Computed values

ordered YSc<sub>1.5</sub>In<sub>0.5</sub>AlN<sub>4</sub> (Pm); vdW-DF (remark: doubtful: it includes the strain energy of another functional's geometry); formation energy referenced to the R3m phases of YSc<sub>2</sub>AlN<sub>4</sub> and YIn<sub>2</sub>AlN<sub>4</sub>: 11.09 meV/atom